Computed values

HSE06 hybrid DFT run on intermetallic WNi2, (110)-oriented slab, thickness ≈ 11 Å, indexed as {111} in the underlying cubic cell finished: WF = 5.11 eV